| Crystal | Space group | Case | Functional | Remark | Result |
|---|---|---|---|---|---|
| triclinic ordered Ge2Sb2S2.5Te2.5 | P1 | - | SOGGA | - | calculated HOMO-LUMO gap 0.000 eV |
| tetragonal ordered ZnSn0.5Ge0.5P2 | I-4 | copper substituting for zinc (site 2 of 2), dopant: Cu, 25% | r2SCAN+rVV10 | - | calculated maximum gap around the Fermi energy 1.126 eV; calculated HOMO-LUMO gap 0.000 eV |
| tetragonal Sr2Pd4As3 | I-4m2 | - | r2SCAN+D3(BJ)-ATM | - | formation energy per atom -0.9 eV per atom |
| tetragonal Sc2Mn2CSi2 | I4/mmm | (100) facet, 5.7 Å slab | r2SCAN+rVV10 | doubtful: it includes the strain energy of another functional's geometry | surface energy σ 1.8 J/m² |
| cubic Laves phase LaFe2 | - | neutral iron vacancy, supercell of 24 atoms | PBEsol+DMFT | - | largest screened d-shell local moment in the paramagnetic phase 1.839 μ_B; highest instantaneous on-site magnetic moment of the d electrons 2.410 μ_B |
| TiTa5Al2C4 | P-3m1 | - | DFT-PBEsol | - | elastic stiffness constant C33 376.1 GPa; elastic stiffness constant C44 175.6 GPa; ν_VRH 0.220 |
| tetragonal SrMg6Sn2 | P4/mmm | bismuth substituting for tin, 1 in every 8 substituted | r2SCAN+SOC | doubtful | density of states within about 0.4 eV of the Fermi energy 0.337 states/eV per atom |
| monoclinic ordered Hf0.5Zr0.5SeTe0.75S0.25 | Cm | - | vdW-DF-cx | - | density of states within about 0.4 eV of the Fermi energy 0.217 states/eV per atom |